Simulation summary

With HISS, we obtain for the neutral point defect V_Cu (site 1 of 2) in MnAuCu6 [P-6m2] (24-atom supercell) (remark: not the ground state) a N(E) within ~0.4 eV of EF of 0.256 states/eV per atom, a spin polarisation near the Fermi level of -2.36 %, a total spin magnetic moment of the cell of 13.94 μ_B and a maximum spin magnetic moment on a single atom of 4.534 μ_B.
Calculations on the (010) surface of Al2Si2O7 [P21/c] (14.0 Å film) with PBEsol+D3(BJ) yield a calculated minimum vertical band gap of 4.282 eV.
With vdW-DF-C09, we obtain for the point defect Ti_Cu in chalcopyrite CuBS2 (substituted fraction x = 1/10) a total spin magnetic moment of the cell of 2.926 μ_B and a maximum spin magnetic moment on a single atom of 1.775 μ_B.
Calculations on FePtCu2 [P4mm] with DFT-PBEsol yield an a-axis lattice constant of 2.675 Å and a length of lattice vector c of 6.931 Å.
Calculations on the point defect Ge_Ga (14-fold site) in Ru3PtGa4 [R-3m] (substituted fraction x = 1/16) with r2SCAN+SOC (remark: doubtful: it includes the strain energy of another functional's geometry) yield a substitution energy E_sub of 0.32 eV.
With DFT-r2SCAN, we obtain for SrAu3Sn3 [Pmmn] a N(E) within ~0.4 eV of EF of 0.307 states/eV per atom.
Calculations on Mg3LuSc2N3O3 [C2/m] with DFT-HSE06 yield a mean bond length at the Sc site for 6-fold coordination of 2.207 Å and a mean bond length at the Lu site for 6-fold coordination of 2.256 Å.
With DFT-r2SCAN, we obtain for the neutral point defect F_i in PbReF6 [R-3] (32-atom supercell) a maximum change in position of a host atom of 1.066 Å.